First-principles data

crystal, system, functional, remark, V-projected weight of the conduction-band edge [%], Ec(minority spin) − Ec(majority spin) [eV]
F-43m 3C-SiC with V impurities filling 3.12% of the Si sites (N_V = 1.5×10²¹ cm⁻³), "periodic dopant array, charge state q = 0, cell fixed to the undoped r2SCAN lattice, local symmetry -42m, no SOC", HSE06 on r²SCAN geometries, "not checked against measurements; another form is close in energy, and other methods may prefer it", 8.1, 0.023